tetragonal MgSc4Zr [P4/mmm, no. 123] / DFT-HSE06 / calculated band gap: 0.00 eV
hexagonal Pd6Sn2Si (10-10) surface [P-62m, no. 189], 18.0 Å thick film / DFT-r2SCAN / calculated band gap: 0.00 eV
orthorhombic W2Si (010) surface [Fddd, no. 70], 6.3 Å thick film / N12 / calculated band gap: 0.00 eV
tetragonal Sr2MnTeO6 (100) surface [I4/m, no. 87], 8.4 Å thick film / DFT-PBEsol (remark: not the ground state) / calculated band gap: 0.00 eV
monoclinic LaNb2O6 (110) surface [C2/m, no. 12], 14.7 Å thick film / DFT-PBEsol / calculated band gap: 0.44 eV
hexagonal Sc3RhNi2Sn3 (10-10) surface [P-62m, no. 189], 12.6 Å thick film / DFT-HSE06 / calculated band gap: 0.00 eV
tetragonal Ba2Se3 (110) surface [I4_1md, no. 109], 12.8 Å thick film / HISS+SOC / calculated band gap: 2.36 eV
alpha-quartz silica (0001) surface, 9.1 Å thick film / HSE06@PBE / calculated band gap: 5.73 eV [measured: bulk SiO2 (quartz, P3121): band gap 9.0 eV (approximate)]